DFT results

[r²SCAN molecular dynamics] initially bare amorphous InGaZnO4, then modified (added HF: 3.4 per nm²), recoil ejection of InF from the surface, kick along the outward normal to the group InF as a whole, which has 4 In-O bonds to the surface and whose In lies 1.92 Å below the highest atom, 1.16 nm² cell at 0 K (remark: not checked against measurements; a learned potential made the glass): estimated kinetic energy of outward center-of-mass motion of escaped InF(OH) for a recoil of 13.99 eV = 0.96 eV, estimated kinetic energy of outward center-of-mass motion of escaped InF(OH) for a recoil of 14.49 eV = 2.03 eV